Calculated properties

DFT (r2SCAN) gives AlIr4Si3Y2 (P-4m2, no. 115) an unscreened Drude plasma energy of 4.03 eV, a smallest principal value of unscreened ħω_p of 3.06 eV, a lowest plasmon energy of 19.42 eV, a plasmonic FOM (−Re ε/Im ε) at 633 nm of 0.01, a solar energy absorption of an opaque layer of 45 % and a luminous transmittance of a 10 nm thick film of 30 %. DFT (r2SCAN) predicts that GeHfRh2 (Cmcm, no. 63) has an unscreened Drude plasma energy of 3.56 eV, a smallest principal value of unscreened ħω_p of 2.72 eV, a lowest plasmon energy of 15.53 eV, a solar energy absorption of an opaque layer of 51 %, a luminous transmittance of a 10 nm thick film of 27 % and a width of the photon-energy range with hyperbolic dispersion of 0.19 eV. DFT (r2SCAN) gives Pd2Rh2Ru (P-3m1, no. 164) an unscreened Drude plasma energy of 6.93 eV, a smallest principal value of unscreened ħω_p of 4.99 eV, a lowest plasmon energy of 8.91 eV, a plasmonic FOM (−Re ε/Im ε) at 633 nm of 1.1, a solar energy absorption of an opaque layer of 19 % and a luminous transmittance of a 10 nm thick film of 12 %. DFT (r2SCAN) gives HfZn3Zr (Cmcm, no. 63) an unscreened Drude plasma energy of 3.69 eV, a smallest principal value of unscreened ħω_p of 2.37 eV, a lowest plasmon energy of 15.70 eV, a solar energy absorption of an opaque layer of 47 %, a luminous transmittance of a 10 nm thick film of 35 % and a width of the photon-energy range with hyperbolic dispersion of 0.00 eV. DFT (r2SCAN) predicts that GaNbPt2 (P6_3/mmc, no. 194) has an unscreened Drude plasma energy of 2.46 eV, a smallest principal value of unscreened ħω_p of 2.11 eV, a lowest plasmon energy of 14.41 eV, a solar energy absorption of an opaque layer of 50 %, a luminous transmittance of a 10 nm thick film of 16 % and a width of the photon-energy range with hyperbolic dispersion of 0.00 eV. DFT (r2SCAN) predicts that Sc5SnZn2 (I4/mcm, no. 140) has an unscreened Drude plasma energy of 1.87 eV, a smallest principal value of unscreened ħω_p of 1.48 eV, a lowest plasmon energy of 13.76 eV, a plasmonic FOM (−Re ε/Im ε) at 633 nm of 0.20, a solar energy absorption of an opaque layer of 45 % and a luminous transmittance of a 10 nm thick film of 40 %. DFT (r2SCAN) gives Sc2HfTiP4 (P2/m) an unscreened Drude plasma energy of 4.60 eV, a smallest principal value of unscreened ħω_p of 4.38 eV, a lowest plasmon energy of 18.71 eV, a solar energy absorption of an opaque layer of 53 %, a luminous transmittance of a 10 nm thick film of 37 % and a width of the photon-energy range with hyperbolic dispersion of 0.00 eV. DFT (r2SCAN) gives GaMnPt6 (P4/mmm, no. 123) an unscreened Drude plasma energy of 5.41 eV, a smallest principal value of unscreened ħω_p of 5.35 eV, a lowest plasmon energy of 21.96 eV, a solar energy absorption of an opaque layer of 37 %, a luminous transmittance of a 10 nm thick film of 17 % and a width of the photon-energy range with hyperbolic dispersion of 0.00 eV. DFT (r2SCAN) gives L21 AlPd2Ti an unscreened Drude plasma energy of 4.18 eV, a lowest plasmon energy of 13.04 eV, a solar energy absorption of an opaque layer of 46 %, a luminous transmittance of a 10 nm thick film of 28 % and an average interband contribution to Im(ε) in the 800–2500 nm range of 31. DFT (r2SCAN) gives La3Ru4Ga4 (I-43m) an unscreened Drude plasma energy of 2.45 eV, a lowest plasmon energy of 12.75 eV, a solar energy absorption of an opaque layer of 44 %, a luminous transmittance of a 10 nm thick film of 29 % and an average interband contribution to Im(ε) in the 800–2500 nm range of 45. DFT (r2SCAN) predicts that P2Pd7Te (I4/mmm, no. 139) has an unscreened Drude plasma energy of 4.35 eV, a smallest principal value of unscreened ħω_p of 2.32 eV, a lowest plasmon energy of 16.33 eV, a plasmonic FOM (−Re ε/Im ε) at 633 nm of 0.19, a solar energy absorption of an opaque layer of 41 % and a luminous transmittance of a 10 nm thick film of 33 %. DFT (r2SCAN) gives B2Ir5Mg2Nb (P4/mbm, no. 127) an unscreened Drude plasma energy of 3.58 eV, a smallest principal value of unscreened ħω_p of 3.06 eV, a lowest plasmon energy of 9.35 eV, a solar energy absorption of an opaque layer of 48 %, a luminous transmittance of a 10 nm thick film of 23 % and a width of the photon-energy range with hyperbolic dispersion of 0.00 eV. DFT (r2SCAN) predicts that Ag3BiMg4 (R-3m, no. 166) has an unscreened Drude plasma energy of 6.00 eV, a lowest plasmon energy of 10.48 eV, a plasmonic FOM (−Re ε/Im ε) at 633 nm of 0.55, a solar energy absorption of an opaque layer of 29 %, a luminous transmittance of a 10 nm thick film of 20 % and a width of the photon-energy range with hyperbolic dispersion of 0.00 eV. DFT (r2SCAN) predicts that GaLiRh2 (Fm-3m, no. 225) has an unscreened Drude plasma energy of 7.55 eV, a lowest plasmon energy of 17.76 eV, a plasmonic FOM (−Re ε/Im ε) at 633 nm of 0.66, a solar energy absorption of an opaque layer of 32 %, a luminous transmittance of a 10 nm thick film of 41 % and an average interband contribution to Im(ε) in the 800–2500 nm range of 14. DFT (r2SCAN) gives In5S8Zn (F-43m, no. 216) an unscreened Drude plasma energy of 2.91 eV, a lowest plasmon energy of 1.19 eV, an extent of the optically clear region above the plasmon energy of 1.83 eV, a solar energy absorption of an opaque layer of 72 %, a luminous transmittance of a 10 nm thick film of 91 % and an average interband contribution to Im(ε) in the 800–2500 nm range of 0.59. DFT (r2SCAN) predicts that GeMnTm (Pnma, no. 62) has an unscreened Drude plasma energy of 1.51 eV, a lowest plasmon energy of 15.79 eV, a solar energy absorption of an opaque layer of 52 %, a luminous transmittance of a 10 nm thick film of 28 % and an average interband contribution to Im(ε) in the 800–2500 nm range of 24. DFT (r2SCAN) predicts that CaLa2Pd3 (P4/mmm) has an unscreened Drude plasma energy of 4.68 eV, a smallest principal value of unscreened ħω_p of 4.60 eV, a lowest plasmon energy of 10.80 eV, a plasmonic FOM (−Re ε/Im ε) at 633 nm of 0.15, a solar energy absorption of an opaque layer of 45 % and a luminous transmittance of a 10 nm thick film of 30 %. DFT (r2SCAN) predicts that Al9HfY2 (P4/mmm, no. 123) has an unscreened Drude plasma energy of 5.37 eV, a smallest principal value of unscreened ħω_p of 5.25 eV, a lowest plasmon energy of 15.47 eV, a solar energy absorption of an opaque layer of 39 %, a luminous transmittance of a 10 nm thick film of 17 % and a width of the photon-energy range with hyperbolic dispersion of 0.00 eV. DFT (r2SCAN) gives Au5Zn (Cmmm, no. 65) an unscreened Drude plasma energy of 7.72 eV, a smallest principal value of unscreened ħω_p of 7.33 eV, a plasmonic FOM (−Re ε/Im ε) at 633 nm of 2.5, a solar energy absorption of an opaque layer of 22 %, a luminous transmittance of a 10 nm thick film of 50 % and a width of the photon-energy range with hyperbolic dispersion of 0.00 eV. DFT (r2SCAN) predicts that As2LiPdSr (I-4m2, no. 119) has an unscreened Drude plasma energy of 4.03 eV, a smallest principal value of unscreened ħω_p of 3.97 eV, a lowest plasmon energy of 14.61 eV, a solar energy absorption of an opaque layer of 56 %, a luminous transmittance of a 10 nm thick film of 38 % and a width of the photon-energy range with hyperbolic dispersion of 0.00 eV. DFT (r2SCAN) predicts that NiRh3 (I4/mmm, no. 139) has an unscreened Drude plasma energy of 6.38 eV, a smallest principal value of unscreened ħω_p of 5.63 eV, a lowest plasmon energy of 8.91 eV, a plasmonic FOM (−Re ε/Im ε) at 633 nm of 1.0, a solar energy absorption of an opaque layer of 20 % and a luminous transmittance of a 10 nm thick film of 11 %. DFT (r2SCAN) predicts that YScTa2Ge2 (P4mm) has an unscreened Drude plasma energy of 3.54 eV, a smallest principal value of unscreened ħω_p of 2.13 eV, a lowest plasmon energy of 17.22 eV, a solar energy absorption of an opaque layer of 50 %, a luminous transmittance of a 10 nm thick film of 25 % and a width of the photon-energy range with hyperbolic dispersion of 0.00 eV. DFT (r2SCAN) predicts that PrRhSi2 (Cmcm) has an unscreened Drude plasma energy of 4.86 eV, a smallest principal value of unscreened ħω_p of 2.99 eV, a lowest plasmon energy of 16.07 eV, a solar energy absorption of an opaque layer of 45 %, a luminous transmittance of a 10 nm thick film of 32 % and a width of the photon-energy range with hyperbolic dispersion of 0.00 eV. DFT (r2SCAN) predicts that AlGeHf4 (I422, no. 97) has an unscreened Drude plasma energy of 3.15 eV, a smallest principal value of unscreened ħω_p of 2.80 eV, a lowest plasmon energy of 17.02 eV, a solar energy absorption of an opaque layer of 47 %, a luminous transmittance of a 10 nm thick film of 29 % and a width of the photon-energy range with hyperbolic dispersion of 0.00 eV. DFT (r2SCAN) gives NiPd3Sb4Sr2 (P-4m2, no. 115) an unscreened Drude plasma energy of 3.91 eV, a smallest principal value of unscreened ħω_p of 2.14 eV, a lowest plasmon energy of 13.41 eV, a plasmonic FOM (−Re ε/Im ε) at 633 nm of 0.58, a solar energy absorption of an opaque layer of 41 % and a luminous transmittance of a 10 nm thick film of 51 %. DFT (r2SCAN) gives CuSSe (Pmn2_1, no. 31) an unscreened Drude plasma energy of 4.65 eV, a smallest principal value of unscreened ħω_p of 4.18 eV, a lowest plasmon energy of 19.55 eV, a solar energy absorption of an opaque layer of 52 %, a luminous transmittance of a 10 nm thick film of 67 % and a width of the photon-energy range with hyperbolic dispersion of 0.00 eV. DFT (r2SCAN) gives Al18Mg3Mo2 (Fd-3m, no. 227) an unscreened Drude plasma energy of 2.00 eV, a lowest plasmon energy of 16.62 eV, a plasmonic FOM (−Re ε/Im ε) at 633 nm of 0.14, a solar energy absorption of an opaque layer of 33 %, a luminous transmittance of a 10 nm thick film of 11 % and an average interband contribution to Im(ε) in the 800–2500 nm range of 64. DFT (r2SCAN) gives PtZnZr (Pnma, no. 62) an unscreened Drude plasma energy of 3.75 eV, a smallest principal value of unscreened ħω_p of 2.90 eV, a lowest plasmon energy of 14.53 eV, a plasmonic FOM (−Re ε/Im ε) at 633 nm of 0.19, a solar energy absorption of an opaque layer of 39 % and a luminous transmittance of a 10 nm thick film of 26 %. DFT (r2SCAN) gives AgAlLaMg (F-43m, no. 216) an unscreened Drude plasma energy of 4.68 eV, a lowest plasmon energy of 12.14 eV, an interband absorption onset energy of 0.32 eV, a solar energy absorption of an opaque layer of 42 %, a luminous transmittance of a 10 nm thick film of 19 % and an average interband contribution to Im(ε) in the 800–2500 nm range of 18. DFT (r2SCAN) gives AgLa2Ni4Sn3 (P-4m2, no. 115) an unscreened Drude plasma energy of 3.78 eV, a smallest principal value of unscreened ħω_p of 2.82 eV, a lowest plasmon energy of 12.79 eV, a plasmonic FOM (−Re ε/Im ε) at 633 nm of 0.21, a solar energy absorption of an opaque layer of 44 % and a luminous transmittance of a 10 nm thick film of 36 %. DFT (r2SCAN) gives Ca2ZnIn (P4/mmm) an unscreened Drude plasma energy of 5.64 eV, a smallest principal value of unscreened ħω_p of 4.40 eV, a lowest plasmon energy of 11.50 eV, a plasmonic FOM (−Re ε/Im ε) at 633 nm of 0.51, a solar energy absorption of an opaque layer of 33 % and a luminous transmittance of a 10 nm thick film of 35 %. DFT (r2SCAN) predicts that HfZr6Ti (Amm2) has an unscreened Drude plasma energy of 3.71 eV, a lowest plasmon energy of 9.66 eV, a plasmonic FOM (−Re ε/Im ε) at 633 nm of 0.15, a solar energy absorption of an opaque layer of 37 %, a luminous transmittance of a 10 nm thick film of 16 % and a width of the photon-energy range with hyperbolic dispersion of 0.00 eV.